Simulation summary

Within DFT-LDA, triclinic In2LuAlSe5S (P1) (remark: doubtful: it includes the strain energy of another functional's geometry) is found to have an excess enthalpy over a mechanical mixture of R3 In2LuAlS6 and R3 In2LuAlSe6 of 0.495 meV per atom. In2LuAlSe4S2 (P1) was studied in HSE06 hybrid DFT (remark: doubtful: it includes the strain energy of another functional's geometry), where its excess enthalpy over a mechanical mixture of R3 In2LuAlS6 and R3 In2LuAlSe6 equals 8.311 meV per atom.